DFT results

r2SCAN + spin-orbit coupling run on OsSi2 (space group C2/m) (remark: The undoped crystal's own electrons and holes change the coefficient by 10 μV/K or more up to 10²⁰ per cm³ at 300 K, up to 10²⁰ at 600 K and up to 10²¹ at 900 K, and the second set's often at heavier doping and lower temperature too. Those values hang on the overlap, and on giving electrons and holes the same relaxation time. HSE06 gives these bands a gap of 0.24 eV) finished: Seebeck coefficient S of the undoped material at 300 K along the principal axis of lowest conductivity = -30 uV/K, Seebeck coefficient S of the undoped material at 600 K along the principal axis of lowest conductivity = -53 uV/K, Seebeck coefficient S of the undoped material at 900 K along the principal axis of lowest conductivity = -61 uV/K
r2SCAN + spin-orbit coupling run on monoclinic C4H6ClCuN10 (space group P2/c, No. 13) (remark: The undoped crystal's own electrons and holes change the coefficient by 10 μV/K or more up to 10¹⁸ per cm³ at 300 K, up to 10²⁰ at 600 K and up to 10²⁰ at 900 K, and the second set's often at heavier doping and lower temperature too. Those values hang on the gap, and on giving electrons and holes the same relaxation time. r2SCAN usually makes a gap too narrow. HSE06 gives these bands a gap of 1.34 eV; The holes are so heavy that they may hop rather than move in bands, which the calculation assumes) finished: Seebeck coefficient S of the undoped material at 300 K along the principal axis of lowest conductivity = -296 uV/K, Seebeck coefficient S of the undoped material at 600 K along the principal axis of lowest conductivity = -104 uV/K, Seebeck coefficient S of the undoped material at 900 K along the principal axis of lowest conductivity = -32 uV/K